First-principles data

crystal; space group; case; functional; result
MgNi9O10; P-1; -; r2SCAN+U, with HSE06's ε∞; static permittivity 12
La4CO3; Cmmm; -; r2SCAN meta-GGA; "shear modulus 64 GPa; Young's modulus 165 GPa"
VRh; Cmmm; (201) surface; r2SCAN meta-GGA; surface energy 2.5 J/m2
LiBa3Zr5Nb3O21; No. 36; -; r2SCAN meta-GGA; net moment 0.0 μB/atom
Sm2InTe; No. 123; -; r2SCAN meta-GGA; bulk modulus 59 GPa
MgBe2S3; Cc; -; HSE06 hybrid DFT; net moment 0.0 μB/atom
Ti5Ru3; P4/mmm; -; r2SCAN meta-GGA; "density 7.48 g/cm³; energy above competing phases 28 meV/atom; cohesive energy 5.91 eV/atom; states at Fermi level 0.75 per eV per atom"
ScIn3S6; I41/amd; -; r2SCAN, of the electrons alone, at long wavelengths; "birefringence 0.006; refractive index 2.536"
Y3CBi; No. 65; -; Meep, on r2SCAN; "wire-grid extinction ratio at 365 nm 29.4 dB; wire-grid transmittance at 365 nm 65 %"
ordered ZnTe0.5Se0.5; No. 122; -; r2SCAN meta-GGA; volume 26 Å³/atom
Sc2ZrCo; No. 62; -; DFT (PBEsol); "shear modulus 31 GPa; Young's modulus 83 GPa"
ScRuZn2; No. 225; -; r2SCAN meta-GGA; net moment 0.0 μB/atom